Calculated properties

pristine Ru(0001), surface Ru atom (bonded to 9 Ru, and to 2 C and Mg of the adsorbate; 0.1 Å above the adsorbate-free surface's top heavy atom; one of 2 alike) beside intact adsorbed MgCp2, coverage 0.99 per nm²
functional: RPBE ΔSCF on r2SCAN+rVV10 geometries
remark: its lab check passed, but had no case like this; partly dissociated, with a bond stretched by over 18%
binding energy of the Ru 3d5/2 photoemission line (zero at the Fermi level, calibrated using one measured line): 279.78 eV
Ru 3d5/2 chemical shift referenced to the substrate's own Ru 3d5/2 line: -0.22 eV

4H-SiC, complex of a native C interstitial and P at the C position, 4H polytype, charge -1, C1 symmetry
functional: DFT-r2SCAN
length of the defect's C-C bond: 1.465 Å
net μ_spin: 0 μB

amorphous InZnO_x (In/Zn = 1/3), Zn atom (bonded to 4 O; 2.68 Å from the defect) at interstitial H (charge +1; as a hydroxyl; nearest metals Zn at 2.3 Å, In at 2.5 Å, Zn at 2.7 Å, Zn at 2.7 Å and Zn at 2.8 Å)
functional: DFT-r2SCAN
remark: not checked against measurements; a learned potential made the glass; includes a lasting rearrangement of the glass; without the cell's charged background, about 0.2 eV higher per unit of positive charge; with the core hole its sign may differ
initial-state Zn 1s core-level binding energy shift relative to the Zn average in the defect-free film: 0.06 eV
change in the atom's initial-state Zn 1s binding energy on introducing the defect: -0.13 eV

InGaZnO4 with an amorphous structure, Ga atom (bonded to 4 O; to 5 O without the defect; 2.29 Å from the defect) at an O vacancy holding one H (charge +1; as H on metal; the missing O was bonded to 1 In, 1 Ga and 1 Zn; nearest metals In at 1.9 Å, Ga at 2.3 Å, Zn at 2.4 Å, In at 2.8 Å and In at 3.4 Å)
functional: DFT-r2SCAN
remark: such values missed their lab check; a learned potential made the glass
⁷¹Ga quadrupolar coupling constant C_Q: 27.8 MHz
EFG tensor asymmetry: 0.66